Simulation summary

With PET-OMat-S (machine-learned potential), we obtain for nitrogen substituting for sulfur (N$_{S}$) (site 4 of 5) in Sn$_3$PtS$_7$Se [Cm] (1 in 14) a substitutional energy of 2.6 eV.
With DFT (PBEsol), we obtain for the (110) surface of BaYIn2 [P4/mmm] (11.0 Å film) a surface energy γ of 0.7 J/m2.
With HISS, we obtain for O substituting for C (site 2 of 3) in Ti6C5F [C2/m] (1 in 20) an electronic density of states near the Fermi level (within about 0.4 eV) of 0.241 states/eV per atom.
Calculations on a neutral calcium-on-gold antisite (Ca$_{Au}$) in ordered Sr$_{0.25}$Ca$_{0.75}$Au [P4/mmm] (32-atom cell) with r2SCAN+SOC yield an electronic density of states near the Fermi level (within about 0.4 eV) of 0.584 states/eV per atom.
With DFT-LDA, we obtain for scandium substituting for lead (Sc$_{Pb}$) (site 2 of 2) in LiTlPb$_2$O$_6$ [R3] (1 in 8) a total spin moment m$_s$ of the cell of 0.999 Bohr magnetons and a largest atomic spin magnetic moment of 0.118 Bohr magnetons.
With MACE-MPA-0 (machine-learned potential), we obtain for YAl (110) [Pm$\bar{3}$m] (7.6 Å film) a surface energy γ of 1.1 J/m2.
With HSE06 hybrid DFT, we obtain for calcium substituting for molybdenum (Ca$_{Mo}$) in γ-molybdenum monocarbide (1 in 18) a substitutional energy of 6.2 eV.
With PBEsol+DMFT, we obtain for CsFeGaF6 [P312] a maximum PM-phase persistent d-shell moment of 3.923 Bohr magnetons and a maximum equal-time d-shell moment of 3.933 Bohr magnetons.
As measured, undoped ZnMoO4 (wolframite, P2/c) has a band gap of 3.22 eV. With HSE06 hybrid DFT, we obtain for tungsten substituting for molybdenum (W$_{Mo}$) in monoclinic zinc molybdenum oxide (1 in 4) a theoretical largest E$_g$ near the Fermi energy of 3.689 eV and a theoretical HOMO-LUMO energy gap ΔE$_{HL}$ of 3.689 eV.
With r2SCAN meta-GGA, we obtain for BaAg$_2$SnTe$_2$SSe [P1] an enthalpy of formation of -0.8 eV atom⁻¹.
Experiment gives RuO2 (P42/mnm) a formation enthalpy of -72.8 kcal/mol (298 K). Calculations on ruthenium oxide (RuO$_2$) [C2/m] with vdW-DF-C09 yield an enthalpy of formation of -1.2 eV atom⁻¹.
Calculations on KBiSTe [R3m] with HSE12 yield a theoretical electronic band gap of 2.2 eV.
With r2SCAN meta-GGA, we obtain for a neutral aluminum vacancy (V$_{Al}$) in Al$_2$SnO$_5$ [Cmcm] (48-atom cell, from the pure elements) a defect formation enthalpy ΔH$_f$ of 12.8 eV.
With AM05, we obtain for LaFeGe$_3$ (100) [I4mm] (4.3 Å film) a workfunction of 3.8 eV.
Calculations on Ti$_2$MoGe$_2$Si$_4$ (001) [C222] (19.6 Å film) with DFT (PBEsol) yield an electronic density of states near the Fermi level (within about 0.2 eV) of 0.547 states/eV per atom.
With r2SCAN meta-GGA, we obtain for neutral interstitial oxygen (O$_{i}$) in lead(II) metasilicate (PbSiO$_3$) [P2/c] (60-atom cell, from the pure elements) a defect formation enthalpy ΔH$_f$ of 1.6 eV.